{"compound": "gaseous CF3OCH3", "system": "name: methyl trifluoromethyl ether", "method": "ωB97M-V//ωB97X-D3(BJ)", "positive-ion energy change on relaxing from the neutral's geometry [eV]": -0.73}
{"compound": "gaseous AlMeBr2", "system": "name: dibromo(methyl)aluminium", "method": "ωB97M-V//ωB97X-D3(BJ)", "positive-ion energy change on relaxing from the neutral's geometry [eV]": -0.70}